Simulation summary

UHf3Se8 (space group C2/m) by r2SCAN+rVV10 -> dNN(Hf–Se) 2.67 Å, dNN(U–Se) 2.80 Å
Cs5S2F (space group C2/c) by r2SCAN+rVV10 -> dNN(Cs–F) 2.92 Å, dNN(Cs–S) 3.35 Å
Mn2O5P (space group Pnma, #62) by r2SCAN+U -> dNN(P–O) 1.50 Å, dNN(Mn–O) 1.91 Å
In3Rh2Ti2Zr (space group Amm2, #38) by r²SCAN -> dNN(Ti–Rh) 2.67 Å, dNN(Zr–Rh) 2.75 Å, dNN(Rh–In) 2.79 Å